{"compound": "ordered MoSe0.5Te1.5", "space_group": "P21/m", "method": "DFT-LDA", "atomic volume [Å^3/atom]": 23.7}
{"compound": "ScSn3(0001) surface", "space_group": "P63/mmc", "system": "8.4-Å-thick slab", "method": "PET-OMAD-S (machine-learned potential)", "surface energy σ [J/m²]": 0.37}
{"compound": "orthorhombic tridymite (SiO2)", "space_group": "C2221", "system": "(110) surface, 4.4 Å film", "method": "hybrid DFT (HSE06)", "computed bandgap energy [eV]": 7.26, "experiment": "bulk SiO2 (amorphous, fused silica): band gap = 9.0 eV (298 K)"}
{"compound": "PtSnMoSe6", "space_group": "R3", "system": "2D form, 1 layer thick", "method": "HSEsol", "computed Eg (direct) [eV]": 0.821}